Crystal & Space group & Case & Functional & Remark & Result \\
\hline
Al$_2$B$_4$PN$_5$ & C222 & - & RPBE & - & harmonic mean of the directional hole effective masses 0.693 m_e \\
ordered Sn$_{0.125}$Ge$_{0.125}$Si$_{0.75}$O$_2$ & C2 & - & RPBE & - & harmonic mean of the directional hole effective masses 3.284 m_e; enthalpy of mixing ΔH$_{mix}$ from the C2 end members GeSi$_3$O$_8$ and SnSi$_3$O$_8$ 1.712 meV per atom \\
β-divanadium pentoxide & - & freestanding sheet, 2 layers & PBE+D3(BJ) & doubtful & harmonic mean of the directional hole effective masses 3.319 m_e \\
PbZnO$_2$ & P4mm & - & GGA-PBE & doubtful & harmonic mean of the directional hole effective masses 0.841 m_e \\